Experiment gives Cu3Sb (phase not stated) a formation enthalpy of -2.5 kcal/mol, or -0.0271 eV/atom (298 K). With r2SCAN meta-GGA, we obtain for Cu3Sb in I4/mmm a formation energy of 0.10 eV/atom.
Calculations on CaBiO2I in Cmcm with HSE06 hybrid DFT yield a computed least direct gap of 4.13 eV, a density of 6.22 g/cm³ and an energy above competing phases of -91 meV/atom.
With HSE06 hybrid DFT, we obtain for MgSb2Se4 in Fd-3m a computed least direct gap of 1.83 eV.
Calculations on layered LiTiO2 in R-3m with r2SCAN meta-GGA yield a least plasma energy over polarisations of 0.08 eV, a share of sunlight that a flat surface absorbs of 61 %, a plasmonic quality −ε1/ε2 at 633 nm of 0.00, a reflectance at 633 nm of 37 %, a transmittance of daylight through a film 10 nm thick of 97 % and a contrast of the reflectance between polarisations at 633 nm of 41 points.
Calculations on Nb2CN in I4_1/amd with r2SCAN meta-GGA yield a volume of 11.0 Å³/atom.
With r²SCAN+rVV10, we obtain for Rb2AgPdI5 in P4/mmm a hole mass in the heaviest direction of 0.75 mₑ, a holes' distance to the next band at their edge of 0.56 eV, an electrons' least distance to the next band, among the states near their edge of 4.05 eV, a holes' least distance to the next band, among the states near their edge of 0.32 eV, a mean mass of the heavier carrier of 0.33 mₑ and a contrast between the electrons' and the holes' directions of 2.6.
With isotropic Eliashberg theory in PBEsol, we obtain for La6ScTl in Fm-3m a superconducting temperature by isotropic Eliashberg theory of 3.7 K.
With r2SCAN meta-GGA, we obtain for TiMoRe in P-3m1 a formation energy of -0.31 eV/atom.